According to r²SCAN+rVV10//rev-vdW-DF2, CHOH(ads) on O-precovered Ru(0001) with an O areal density of 5.9 × 10^14 cm⁻² (A = 1.02 nm²) (remark: the same calculation in rev-vdW-DF2 missed its lab check on clean surfaces) has an E_form (ref. CH₄(g), H₂O(g), H₂(g)) of 1.22 eV.
According to HISS, In replacing Si near the interface of an amorphous SiO₂ layer on amorphous InGaZnO₄ (2.1 Å into the amorphous SiO2 from interface 1, at a site bonded to 4 O, Fermi level at the VBM of amorphous InGaZnO4, against tetragonal In and Si) (remark: one site in one model; a hybrid's energy for a metal is a doubtful reference; not checked against measurements) has an E_f (q = 0) of 7.62 eV.
At the r²SCAN+rVV10//rev-vdW-DF2 level, Ru(CH3CH(CH2)CH3)Cl3 adsorbed on Al/Ru-terminated RuAl(110) (remark: the same calculation in rev-vdW-DF2 missed its lab check; the slab's lower magnetic state isn't used) shows a formation energy taking Ru(s), CH₄(g), HCl(g) and H₂(g) as the reference states of -1.04 eV.
According to rev-vdW-DF2, AlH(CH3) adsorbed on Al-terminated Al3Ti(110) precovered with 17.9 Ti per nm² (1.4 nm² cell) (remark: this method missed its lab check on clean surfaces; the program warned about an electronic state) has a formation energy from bulk Al and gaseous CH₄ of -2.30 eV and a change in adsorbate binding energy from the clean surface (positive = weakened, negative = strengthened) of -2.13 eV.
According to HISS, interstitial C near the interface of SiO2 on 4H-SiC(1-100) (2.4 Å into the 4H-SiC from interface 1, bonded to 1 C + 2 Si at charge +2, bonded to 1 C + 3 Si at charge -2, Fermi level at the VBM of 4H-SiC, against graphite) (remark: one site in one model; its depth differs with its charge; not checked against measurements) has an E_f (q = +2) of 3.31 eV, an E_f (q = +1) of 4.31 eV, an E_f (q = -1) of 8.91 eV and an E_f (q = -2) of 12.27 eV.
At the hybrid DFT (HSE06) level, interstitial hydrogen near the interface between amorphous Al₂O₃ and the underlying amorphous Si₃N₄ (z = 0.5 Å into a-Al₂O₃ (z = 0 at interface 2), nearest bonded atoms 1 O at q = +1 and 2 Al at q = -1, ε_F = ε_VBM of a-Si₃N₄, μ set by molecular H₂) (remark: one site in one model; the H stays a proton, with its electrons on the stack's own atoms; not checked against measurements) shows an E_f (q = 0) of 1.53 eV.
According to hybrid DFT (HSE06), H at an interstitial site in amorphous In-Sn-Zn oxide (In:Sn:Zn = 3:1:2 at. ratio) (mean over sites, Fermi level at the conduction band minimum, against ½H₂) (remark: a learned potential made the glass; not checked against measurements; some of its traps are shallow in r2SCAN, and may ionise in a larger cell) has an E_f (q = -1) of 0.75 eV.
At the DFT (r2SCAN) level, interstitial O at the interfaces of SiO₂ on both polar surfaces of Al₀.₂₅Ga₀.₇₅N (5.1 Å into the Al0.25Ga0.75N from interface 2, the N face, (000-1), of Al0.25Ga0.75N against SiO2, bonded to 2 Al + 2 Ga at charge +2, bonded to 3 Al at charge -2, Fermi level at the VBM of Al0.25Ga0.75N, against O2 molecules) (remark: one site in one model; not converged with the cell's size; not checked against measurements) shows an E_f (q = -2) of 4.88 eV.
At the rev-vdW-DF2 level, SiH2Cl adsorbed on Si-terminated tetragonal MoSi2(112) precovered with 3.6 (Cp) per nm² (A = 1.65 nm²) (remark: this method missed its lab check on clean surfaces; the search may have missed a lower arrangement of the layer) shows an E_form (ref. SiH₄(g), HCl(g), H₂(g)) of -0.81 eV.
At the RPBE//rev-vdW-DF2 level, Ni(CH₃N(CH₂)CH₂CH₂N(CH₃)CH₃)Cl₂(ads) on NiAl(100) (Al termination) (remark: the same calculation in rev-vdW-DF2 missed its lab check) shows a formation energy referenced to solid Ni and gas-phase CH₄, NH₃, HCl and H₂ of 3.27 eV.
According to RPBE//rev-vdW-DF2, Hf(CH3)Cp2 adsorbed on Si-terminated HfSi(210) (axes b < c < a) (remark: the same calculation in rev-vdW-DF2 missed its lab check) has an E_f [reference phases: Hf(s), CH₄(g), H₂(g)] of 12.40 eV.
At the optB88-vdW//rev-vdW-DF2 level, cyclo[CH2CH2CHCHCH] adsorbed on Al/Cu-terminated η2-CuAl(001) (axes b < c < a) (remark: the same calculation in rev-vdW-DF2 missed its lab check) shows a formation energy referenced to gas-phase CH₄ and H₂ of 3.83 eV.